formula	space group	case	theory	remark	result
ordered In$_{0.5}$Ga$_{0.5}$S$_{0.75}$Se$_{0.25}$	R3m, no. 160	neutral missing S atom (V$_{\mathrm{S}}$) (site 2 of 3), 32-atom cell, from the pure elements	r2SCAN+D4	-	formation energy 2.57 eV
VRuMo2O10	P4	neutral B interstitial, 28-atom cell	GGA-PBEsol	-	largest shift of a host atom 1.458 Å
WSTe	P1	As substituting for Te (site 1 of 4), 1 in 8	HSE	doubtful: it includes the strain energy of another functional's geometry	substitution energy 0.62 eV
TiAuZn2	F-43m	(110) surface, 11.0 Å film	DFT-LDA	-	density of states within about 0.2 eV of the Fermi level 0.518 states/eV per atom
Hg$_2$ZnTe$_3$ (mercury zinc telluride)	I$\bar{4}$m2, no. 119	(100) surface plane, 6.7 Å film	HSE	-	calculated band gap 1.61 eV
LiInSi$_2$O$_6$	C2/c, no. 15	-	HSE12	-	calculated band gap 6.22 eV
Li2BaCaP2	P-3m1	Rb substituting for Ba, 1 in 4	PET-MAD-S 1.6 (machine-learned potential)	-	substitution energy 2.16 eV
Sr5Ca2	C2/m	-	PET-OMAD-S (machine-learned potential)	-	bulk modulus 13 GPa
Ta$_2$WGe$_6$ (tantalum tungsten germanide)	C222, no. 21	(001) surface plane, 20.1 Å film	SCAN+rVV10	-	work function 4.41 eV
K5AuCl4	C2/m	-	HSE	-	calculated band gap 3.94 eV
Mg-Au-Sn compound Mg$_2$Au$_4$Sn	C2/m, no. 12	neutral antisite Mg on the Sn sublattice (Mg$_{\mathrm{Sn}}$), 42-atom cell	r2SCAN+SOC	-	density of states within about 0.4 eV of the Fermi level 0.294 states/eV per atom
Na$_4$UO$_5$ (sodium uranium oxide)	I4/m, no. 87	-	HSE	-	calculated band gap 4.20 eV
Mg3Al2Cd16Te21	Cm	far pair	GGA-PBEsol	doubtful: the cell, or its vacuum, may be too small for this result	interaction energy of the pair (negative for attraction) 0.205 eV
LiFePb$_2$O$_6$ (lithium iron lead oxide)	R3, no. 146	-	MS0	-	density of states within about 0.4 eV of the Fermi level 0.164 states/eV per atom; spin polarisation near the Fermi level -70.89 %; largest spin moment on one atom 1.054 μB
BeHg$_6$Te$_7$ (beryllium mercury telluride)	R3, no. 146	-	HSE	-	calculated widest gap near the Fermi level 0.419 eV; calculated gap between filled and empty levels 0.419 eV
Li2BaSiTe4	I-42m	(100) surface, 3.7 Å film	HSE	-	ionization potential 5.79 eV
wurtzite zinc sulphide	-	vanadium substitutional on Zn, 1 in 24	HSE	-	calculated gap between filled and empty levels 2.028 eV; net spin moment of the cell 3 μB; largest spin moment on one atom 2.545 μB
CdZn$_2$Te$_3$ (cadmium zinc telluride)	Cmc2$_1$, no. 36	(100) surface plane, 13.1 Å film	HSE	-	electron affinity 3.36 eV
Cs$_3$K$_2$AuAs$_2$ (cesium potassium gold arsenide)	R$\bar{3}$m, no. 166	neutral antisite Au on the As sublattice (Au$_{\mathrm{As}}$), 32-atom cell, from the pure elements	DFT-LDA	doubtful: it includes the strain energy of another functional's geometry	formation energy 1.87 eV
In$_5$Ga$_2$P$_4$As$_3$	Cm, no. 8	neutral missing P atom (V$_{\mathrm{P}}$) (site 4 of 4), 42-atom cell, from the pure elements	PET-OMat-S (machine-learned potential)	-	formation energy 2.41 eV
Sr$_3$IrO$_6$ (strontium iridium oxide)	R$\bar{3}$, no. 148	-	revPBE0	not the ground state	calculated widest gap near the Fermi level 2.804 eV; calculated gap between filled and empty levels 2.804 eV; largest spin moment on one atom 1.507 μB
Co-Ag-Cu compound Co$_2$AgCu	R$\bar{3}$m, no. 166	-	GGA-PBEsol	-	density of states within about 0.2 eV of the Fermi level 1.060 states/eV per atom; mean Fermi velocity 3.136 10⁵ m/s; spin polarisation near the Fermi level -70.62 %; shear modulus (Hill average) 68.40 GPa; Young's modulus (Hill average) 181.5 GPa; elastic constant C11 310.6 GPa
ordered Fe$_2$Ga$_{0.5}$Al$_{2.5}$(110) slab	P4/mmm, no. 123	8.2 Å film	HSE	doubtful	work function 4.34 eV
TaWC (tantalum tungsten carbide)	P$\bar{3}$m1, no. 164	Nb substitutional on Ta (Nb$_{\mathrm{Ta}}$) (site 2 of 2), 25% Nb	GGA-PBEsol	-	density of states within about 0.4 eV of the Fermi level 0.358 states/eV per atom
Hf$_5$Te$_4$ (hafnium telluride)	I4/m, no. 87	Ba substitutional on Hf (Ba$_{\mathrm{Hf}}$) (12-fold site), 1 in 15	AM05	doubtful: it includes the strain energy of another functional's geometry	substitution energy 2.85 eV
Ti-Ta-Al compound TiTaAl$_4$	Cmcm, no. 63	Ag substitutional on Ti (Ag$_{\mathrm{Ti}}$), 1 in 6	TM	-	density of states within about 0.4 eV of the Fermi level 0.430 states/eV per atom
Ag6ZnO8	Fm-3m	-	DFT-LDA	-	calculated band gap 0.00 eV
La-Sc-Ag compound La$_2$ScAg	P4mm, no. 99	-	HSE	doubtful: it includes the strain energy of another functional's geometry	formation energy -0.08 eV/atom
ordered AlAs$_{0.2}$P$_{0.6}$Sb$_{0.2}$	Cm, no. 8	-	GGA-PBEsol	-	formation energy -0.42 eV/atom
MgHfTiO$_5$ (magnesium hafnium titanium oxide)	Cmc2$_1$, no. 36	-	LAK	-	calculated band gap 3.83 eV
B2 PdCu	-	Hf substitutional on Cu (Hf$_{\mathrm{Cu}}$), 25% Hf	rSCAN	doubtful: the average over energy may be far from the value at the Fermi level itself, and can even change the other way	density of states within about 0.4 eV of the Fermi level 0.372 states/eV per atom
ordered Hf$_{0.5}$Ti$_{1.5}$VTa$_2$C$_5$	Pm, no. 6	-	MACE-MPA-0 (machine-learned potential)	-	formation energy -0.70 eV/atom